Simulation summary

Calculations on the initial uptake of MoO2Cl2 after the inhibitor butanal (100 Pa; a full layer wherever it stays) on bare Mo(110) surface relative to amorphous HfO₂ with 6.7 OH nm⁻² (precursor pressure of 10 Pa) with transition-state theory on rev-vdW-DF2//r2SCAN+rVV10 (no better than guessing on published processes) (remark: this method missed its lab check on sticking probabilities; first steps on ideal surfaces, not a film's selectivity; one patch of a glass that a learned potential made; the limits are for a further step that takes 1 s or no time; this approach missed its lab check on selectivity; uptake on HfO2 is rough; uptake on Mo(110) is rough) yield a lower limit of log10 of the uptake rate on Mo(110) over that on HfO2 (550 °C) of -11.5 and a upper limit of log10 of the uptake rate on Mo(110) over that on HfO2 (550 °C) of -9.9.